DFT-HSE06 gives Li2CdGeS4 [Fmm2] a calculated band gap of 3.43 eV. In experiments on Li2CdGeS4 (Pmn21), the optical gap is 3.15 eV (powder, direct, diffuse reflectance). WC gives YAuSi [P63mc] a D(E) averaged from about 0.4 eV below to about 0.4 eV above E_F of 0.455 states/eV per atom.